Simulation summary

With HSE06, we obtain for the carbon-magnesium pair (C_O–Mg_Zr) in monoclinic zirconium dioxide in P21/c (charge 0, spin 1, on the O site with 3 Zr at a mean 2.09 Å, about C1 symmetry, nucleus: O with 3 Zr at 2.03 to 2.13 Å, 2.76 Å from the atom with the most spin) a smallest-magnitude principal value of the ¹⁷O hyperfine tensor of -4.41 MHz, an intermediate-magnitude principal value of the ¹⁷O hyperfine tensor of -4.69 MHz, a ¹⁷O HFC principal value Aii (greatest in magnitude) of -12.6 MHz and a core spin-polarisation contribution to A_iso(¹⁷O) of 1.99 MHz.
Calculations on one Mg atom on free-standing monolayer 1H-WSe2 with two neighbouring Se vacancies in the upper face with r²SCAN+rVV10 (remark: this method missed its lab check) yield an Eb at the lowest-energy site, relative to the free atom (positive = bound) of 1.59 eV, a saddle-point energy for permeation relative to the free atom of 1.99 eV, an energy at the most stable site relative to bulk Mg of 0.22 eV, an energy change on moving one Mg atom from the bulk to the transition state for crossing the sheet of 3.80 eV, a most favourable site energy, adatom on the perfect sheet taken as zero of -1.33 eV and an ETS for penetration vs. adatom on the pristine sheet of 2.25 eV.
With r²SCAN ΔSCF on r²SCAN+rVV10 geometries, we obtain for an F atom (bonded to Si, and to Si of the surface; one of 2 alike) of intact adsorbed SiF4 on bare β-Si3N4(0001) (coverage 0.67 per nm²) (remark: its lab check passed, but had no case like this; the surface is metastable, as it has a lower form; partly dissociated, with a bond stretched by over 18%; at best metastable, as a reacted form is lower) an EB(F 1s) (adsorbate-free surface E_vac = 0, calibrated to one experimental line) of 693.57 eV.
Calculations on a surface Rh atom (bonded to 9 Rh, and to F of the adsorbate; level with the adsorbate-free surface's top heavy atom; one of 6 alike) beside the adsorbed product of the step WF5* → WF4* + F* (earlier: WF6 dissociates at its bond to F) on clean Rh(111) surface (adsorbate coverage of 1.01 per nm²) with r²SCAN on r²SCAN+rVV10 geometries (remark: the product may have lower forms) yield a ground-state partial charge on Rh from Bader analysis of 0.13 e, a Bader charge of Rh with the core hole (hole charge included) of 0.00 e and an initial-state ΔBE(Rh 3d5/2) range across like atoms (max − min) of 0.06 eV.
With r²SCAN, we obtain for an O atom (bonded to 2 Ga and 1 Zn; 2.28 Å from the defect) at an O vacancy with one H 2.4 Å away (charge -1; as H on metal; the missing O was bonded to 2 Ga and 1 Zn; the metals nearest to the vacant site are Zn at 1.4 Å, Ga at 1.4 Å, Ga at 2.0 Å, Zn at 3.4 Å and Zn at 3.7 Å) in amorphous InGaZnO4 (cooled at 3 K/ps) (remark: such values missed their lab check; a learned potential made the glass; it may ionize in a larger cell; metals trap two of the electrons, and in HSE06 such forms are almost never as stable as charge +1) an oxygen-17 quadrupolar coupling C_Q of -6.37 MHz and a ηQ of 0.78.
With r²SCAN+rVV10, we obtain for a surface Ru atom (bonded to 9 Ru, and to Br and Ti of the adsorbate; 1.2 Å below the adsorbate-free surface's top heavy atom; one of 2 alike) beside reacted TiBr4 (split into Br3Ti (on O and Ru) and Br (on Ru)) on O(2×2)/Ru(0001) surface with hcp-site O at 1/4 ML coverage (adsorbate coverage of 0.99 per nm²) (remark: other products may be lower) a minimum Ru–Ru bond length of 2.59 Å, a max. Ru-Ru bond distance of 2.72 Å, a Ru–Br bond length to the adsorbate of 2.59 Å and a Ru–Ti bond length to the adsorbate of 3.25 Å.
With rev-vdW-DF2//r²SCAN+rVV10, we obtain for the etch step (*Ge)GeF3 → *GeF + GeF2(g) (GeF2 leaving; once the site has reacted with 2 HF) on (2×1)-reconstructed Ge(100) surface with each dimer atom capped by a single H (lateral cell size: 1.28 nm²) (remark: r2SCAN+rVV10 missed its lab check on barriers) an activation energy of 0.75 eV and an effective barrier (largest energy rise from an earlier to a later state along the pathway, including desorption) of 0.87 eV.
With LDA, we obtain for rutile-type TiO2 with 3 Sb and 1 Li substituted on the Ti sublattice per 16-formula-unit cell (minimum-energy configuration among those examined, symmetry C2, at zero applied stress) (remark: not checked against measurements; the rutile cell can't hold a distortion that may lower it) a calculated band-gap energy of 1.86 eV.
Calculations on an O atom (in C2H7O3Sn; bonded to C and Sn, and to Zn of the surface) of the adsorbed product of the step O-Sn(OMe)3* + H2O → O-Sn(OH)(OMe)2* + MeOH (earlier: Sn(OMe)4 monomer binds at O-H and loses OMe as MeOH) on hydroxylated wurtzite ZnO(0001), with 5.6 bridging OH per nm² (coverage 0.92 per nm²) with PBEsol ΔSCF on r²SCAN+rVV10 geometries (remark: not checked against measurements; the slab has an unscreened polarization field; the product may have lower forms) yield a core-level O 1s binding-energy shift (relative to O bonded to C and Sn in gaseous Sn(OMe)4) of -2.52 eV.
Calculations on dissolved Sn in hexagonal osmium (Os) in P63/mmc with RPBE on r²SCAN geometries (remark: the same calculation in r2SCAN missed its lab check on differences between solutes) yield an equilibrium activation enthalpy of vacancy-assisted diffusion, with its most stable site as the zero of energy of 5.42 eV.
With r²SCAN+rVV10, we obtain for the reaction F* + H* → HF(g) (recombinative desorption) at two neighbouring top atoms (Si-F and Si-H) on 4H-SiC(0001) passivated with hydrogen except at the sites involved (computational cell spanning 0.98 nm^2) (remark: not checked against measurements) a ΔE_rxn (to separated products) of 4.59 eV.
With r²SCAN, we obtain for Co diffusion along the Σ13 (431)[-111] symmetric tilt grain boundary in fcc Cu (remark: this method missed its lab check) a segregation energy relative to the most stable site in bulk Cu (negative = favourable) of 0.00 eV.
With PBEsol, we obtain for randomly placed Zr atoms on Sc sites in cubic scandium trialuminide (Al3Sc) in Pm-3m (concentration 48% on the scandium sublattice, 12.0 per 100 sites overall) a typical spacing from one zirconium atom to the closest other zirconium atom of 4.06 Å, a typical separation of Zr from its nearest Sc neighbour of 4.07 Å, a typical separation of Zr from its nearest Al neighbour of 2.87 Å, a typical spacing from one scandium atom to the closest other scandium atom of 4.07 Å, a typical separation of Sc from its nearest Al neighbour of 2.86 Å and a typical spacing from one aluminum atom to the closest other aluminum atom of 2.87 Å.
With r²SCAN+rVV10 on rescaled r²SCAN geometries, we obtain for chlorine at an interstitial site in hexagonal tantalum disilicide (TaSi2) in P6222 (minimum-energy configuration, Cl uptake from Cl2 gas) (remark: not checked against measurements) an E_sol (no ZPE) of 6.53 eV and a ZPE-corrected solution energy (ZPE from r2SCAN) of 6.57 eV.
With ωB97M-V with measured sublimation enthalpies and rev-vdW-DF2's formation energy of the solid, we obtain for the reaction 3 Ni(tmeda)Cl2(g) + 7 AlI3(g) → Ni3Al(s) + 6 AlClI2(g) + 3 tmeda(g) + 9/2 I2(g) (tmeda: tetramethylethylenediamine) (remark: this method missed its lab check) an enthalpy change of the reaction at 298 K of 4.68 eV.
Calculations on an H atom (neighbours Zn at 1.61 Å (which has 3 O), Zn at 1.66 Å (2 O); nearest O at 2.77 and 2.81 Å) at an O vacancy holding one H (charge 0; as H on metal; the missing O was bonded to 1 In and 2 Zn; nearest metals Zn at 1.8 Å, Zn at 1.9 Å, In at 2.7 Å, Zn at 3.2 Å and Zn at 3.7 Å) in amorphous ternary oxide containing indium and zinc in a mole ratio of 1 to 1 with r²SCAN (remark: not checked against measurements; a learned potential made the glass; this form is never the stable one in HSE06) yield a ¹H isotropic hyperfine coupling constant of 31.2 MHz, a smallest-magnitude eigenvalue of the ¹H hyperfine matrix of 29.3 MHz, a ¹H hyperfine interaction along the principal axis of second-strongest coupling of 29.8 MHz and a largest-magnitude principal value of the ¹H hyperfine tensor of 34.4 MHz.